SnTeS4, two-dimensional crystal by GGA-PBEsol → IP 5.9 eV
NiAs-type scandium monotelluride by rev-vdW-DF2 → density of electronic states g(E) within roughly 0.4 eV on either side of the Fermi level 0.826 states/eV per atom
TaGeTe4, Bi substituting for Ge in a sheet, 1 in 6 by BEEF-vdW (remark: doubtful: the cells may differ in a second way, such as a distortion that only some of them made, so their differences needn't come from the stated change) → electron work function 4.8 eV
Ni4Al, (001) surface slab, about 7 Å thick, with Mo for the outermost Al by HSE → electron work function 4.7 eV
tetragonal CoPtCuAl5 in P4mm, (1 1 0) facet, 4.0 Å film by GGA-PBEsol → surface energy per unit area 1.6 J m⁻²
Ag2SnGeBr6 in R3 by HSE → calculated widest gap in the density of states around EF 2.583 eV, calculated electronic gap between occupied and empty levels 2.583 eV
tetragonal Pt2Ni in I4_1/amd, (0 0 1) facet, 11.4 Å film by PBEsol+DMFT → calculated energy band gap 0.0 eV
tetragonal Zr2CrZn in P4/mmm, Ti substituting for Cr, 1 in 8 by r2SCAN+rVV10 (remark: doubtful) → energy of substitution -2.3 eV